DFT results

| crystal | symmetry | system | theory | remark | result |
|---|---|---|---|---|---|
| orthorhombic YPtZn | No. 62 | (100) surface plane, outermost layer Y, subsurface Zn | r²SCAN | - | work function 2.92 eV |
| orthorhombic PtGeSe | No. 29 | (100) surface plane, outermost layer GeSe, subsurface Pt | r²SCAN | - | tensile surface stress averaged over directions -0.4 N/m |
| triclinic ZnIn₂Se₂S₂ | No. 1 | aluminum incorporated on the zinc sublattice (Al_{Zn}) | HSE | - | transition level above valence band (+1/0) 2.15 eV; transition level below conduction band (+1/0) 0.03 eV |
| V₀.₅Zr₀.₅N | No. 225 | random alloy | r²SCAN | - | mixing energy 16.8 meV/atom; interaction parameter 0.135 eV per shared site; net spin moment 0.00 μB/atom; density 6.52 g/cm³; volume above Vegard's law 4.0 % |
| CuHg2InS4 | Pmn21 | Mg on Cu's site | HSE | - | transition level above valence band (+1/0) 0.72 eV; transition level below conduction band (+1/0) 0.00 eV |
| Sr2Cr3O8 | P-1 | (001) surface, ending in Sr over 4 O | r²SCAN+U | - | tensile surface stress averaged over directions -0.4 N/m |
| tetragonal ordered Cd₀.₂Zn₀.₈O | No. 119 | (1110) surface plane, outermost layer CdZn₄O₅, subsurface CdZn₄O₅, from the bulk band edges | r²SCAN | - | ionization potential 5.95 eV |
| hexagonal W₃Se₄S₂ | No. 187 | sulfur on the tungsten site (S_{W}), Wyckoff position 2h (1/3, 2/3, 0.32), at the chemical potential limit that most favours the defect | r²SCAN+rVV10 with HSE06 band edges | further charges may be stable; The perfect crystal gains by a distortion that a defect or a carrier set off in another calculation, so it is probably unstable at 0 K, and these numbers are for the undistorted form | formation energy with Fermi level at valence band top (charge +1) 3.50 eV; formation energy with Fermi level at valence band top (charge 0) 3.70 eV; formation energy with Fermi level at valence band top (charge -1) 4.70 eV; formation energy with Fermi level at valence band top (charge -2) 5.91 eV |
| tetragonal CdBeO₂ | No. 122 | (102) surface plane, outermost layer O, subsurface Cd₂Be₂O₂, from the bulk band edges | HSE | - | electron affinity 4.08 eV |
| MgCu2-type SrAl2 | Fd-3m | (111) surface, ending in half a plane of Al over Sr | r²SCAN | - | surface energy 0.79 J/m² |
| Cu2(PO4)F | C2/c | (001) surface, ending in half a plane of Cu over OF, 2 O, Cu, O, P, P, O, Cu, 2 O, OF and 2 Cu | r²SCAN | - | theoretical gap at face 0.73 eV |
| rhombohedral CoSn(BO₃)₂ | No. 148 | (101̄4) surface plane, outermost layer 2 O, subsurface CoSnB₂O₂, from the bulk band edges | HSE | - | ionization potential 7.90 eV |